First-principles data

Within HSE06 hybrid DFT, Cu$_3$Se$_2$Br in Cc is found to have a theoretical energy gap of 0.0 eV.
the yttrium titanium antimonide YTiSb in I4/mmm was studied in r2SCAN meta-GGA, where its E$_f$ equals -0.9 eV atom⁻¹.
Within r2SCAN meta-GGA, Ir5Ga6 in Immm is found to have a worst-axis ρ$_{0λ}$ of 31.3 ×10⁻¹⁶ Ω m².
Hg$_2$GeS$_4$ in I$\bar{4}$ was studied in r2SCAN shifted to the HSE06 gap, where its n$_o$(589 nm) equals 3.02 and its index of refraction along c at a wavelength of 589 nm equals 2.93.
Sr$_{12}$Cu$_6$In intermetallic in Im$\bar{3}$ was studied in r2SCAN meta-GGA, where its mean atoms-in-molecules (AIM) charge on Sr equals 1.08 e, its mean atoms-in-molecules (AIM) charge on Cu equals -1.51 e and its mean atoms-in-molecules (AIM) charge on In equals -2.75 e.
Li$_{10}$Se$_4$S in R$\bar{3}$m was studied in r2SCAN shifted to the HSE06 gap, where its threshold energy for direct absorption of 1 per micrometer equals 4.56 eV, its theoretical energy difference ΔE (absorption onset minus band gap) equals 0.74 eV, its threshold energy for direct absorption of 10 per micrometer equals 5.23 eV, its direct-transition absorption coefficient α(589 nm) equals 0.00 per μm and its ideal solar cell efficiency for a 0.5 μm thick absorber with direct absorption only equals 0.0 %.
C18H20N4NiO6 in P-1 was studied in r2SCAN+rVV10, where its average QTAIM atomic volume of N equals 13.0 Å³, its average QTAIM atomic volume of H equals 5.1 Å³, its average QTAIM atomic volume of Ni equals 8.8 Å³, its average QTAIM atomic volume of C equals 9.5 Å³ and its average QTAIM atomic volume of O equals 15.4 Å³.
the barium calcium telluride BaCaTe$_2$ in R$\bar{3}$m was studied in r2SCAN+rVV10, where its splitting of the top two valence bands equals 0.02 eV.
CdGe2Br6 in C2/m was studied in r2SCAN+rVV10, where its E$_f$ equals -0.7 eV atom⁻¹.
C$_{13}$H$_{15}$NO$_4$Zn in P$\bar{1}$ was studied in r2SCAN+rVV10, where its effective electron mass at 4° to the c direction equals 5.6 mₑ and its m$_e$* at 5° from the (010) plane normal equals 9.1 mₑ.
Within r2SCAN meta-GGA, Sc$_2$MgSn$_2$ intermetallic in Cmc2$_1$ is found to have a theoretical energy gap of 0.0 eV.
Within r2SCAN meta-GGA, Ca$_5$Ag$_2$Sn$_5$ intermetallic in C2/m is found to have a theoretical energy gap of 0.0 eV.
Sc$_4$ZrCo$_5$ intermetallic in P4/mmm was studied in r2SCAN meta-GGA, where its volume equals 16 Å³/atom.
Within r2SCAN meta-GGA, the calcium palladium gallium germanide CaPd$_2$GaGe in P4/nmm is found to have a DOS at E$_F$ of 0.52 per eV per atom.
TiPdZnAl intermetallic in F$\bar{4}$3m was studied in r2SCAN meta-GGA, where its small-sphere absorption in water over the 400–700 nm range equals 14 μm²/μm³ and its small-sphere absorption in water over the 700–1350 nm range equals 5.5 μm²/μm³.
the thallium vanadium selenide Tl$_4$VSe$_4$ in I$\bar{4}$2m was studied in r2SCAN+rVV10, where its net spin moment equals 0.1 Bohr magnetons per atom.